At the r2SCAN+rVV10 level, a single layer of In$_{2}$S$_{3}$ adopting an α-In$_{2}$Se$_{3}$-type lattice (uniform polarization reversal at fixed lattice, starting with the fourfold metal below and sixfold above, s is the path length over all atoms) (remark: not checked against measurements) shows an electrostatic potential difference Δφ at reaction coordinate s = 0.39 Å, vacuum above minus below of -1.60 V, an electrostatic potential difference Δφ at reaction coordinate s = 0.83 Å, vacuum above minus below of -1.45 V, an electrostatic potential difference Δφ at reaction coordinate s = 1.35 Å, vacuum above minus below of -1.14 V, an electrostatic potential difference Δφ at reaction coordinate s = 1.73 Å, vacuum above minus below of -0.79 V, an electrostatic potential difference Δφ at reaction coordinate s = 2.15 Å, vacuum above minus below of -0.38 V and an electrostatic potential difference Δφ at reaction coordinate s = 2.63 Å, vacuum above minus below of 0.16 V.